Simulation summary

## bare Mo(110) versus amorphous Si3N4 with 4.3 NH2 and 4.3 NH per nm², initial uptake of MoO2Br2 after the inhibitor aniline (100 Pa; a full layer wherever it stays), precursor at 10 Pa
transition-state theory on optB88-vdW//r²SCAN+rVV10 (no better than guessing on published processes) results
remark: r2SCAN+rVV10 missed its lab check on sticking probabilities; first steps on ideal surfaces, not a film's selectivity; one patch of a glass that a learned potential made; the slab has a lower form; this approach missed its lab check on selectivity
log10(R_Mo(110)/R_Si$_{3}$N$_{4}$) for uptake at 250 °C: -9.9
log10(R_Mo(110)/R_Si$_{3}$N$_{4}$) for uptake at 400 °C: -8.8
log10(R_Mo(110)/R_Si$_{3}$N$_{4}$) for uptake at 550 °C: -8.0